Simulation summary

bare NiSi(010), in the setting Pnma, whose b is the shortest axis, Ni atom (in C3NiO3; bonded to 3 C, and to Si and 2 Ni of the surface) of reacted Ni(CO)4 (split into C3NiO3 (on Ni and Si) and CO (on Ni)), coverage 0.89 per nm²; r2SCAN+rVV10 (remark: the thin slab distorts; the surface is metastable, as it has a lower form; other products may be lower); shortest bond length Ni-C 1.76 Å; longest bond length Ni-C 2.03 Å; bond length Ni-Si (to the surface) 2.25 Å; shortest bond length Ni-Ni (to the surface) 2.43 Å; longest bond length Ni-Ni (to the surface) 2.58 Å; height above the adsorbate-free surface's top heavy atom 2.0 Å